First-principles data

Task: estimate the DFT (r2SCAN) result for Mg2Ni3Pt (space group R-3m).
Answer: shear modulus 68 GPa and Young's modulus 175 GPa

Task: estimate the DFT (r2SCAN) result for rhombohedral ScGaO3 (space group R3c, no. 161).
Answer: shear modulus 83 GPa and Young's modulus 219 GPa

Q: What does DFT (r2SCAN) give for trigonal LuZrBe2Si2 (space group P-3m1, no. 164)?
A: The shear modulus is 108 GPa and the Young's modulus is 250 GPa.

Q: What does r²SCAN+rVV10 give for monoclinic ordered Sn0.1Si0.9 (space group P2/c, no. 13)?
A: The shear modulus is 62 GPa and the Young's modulus is 151 GPa.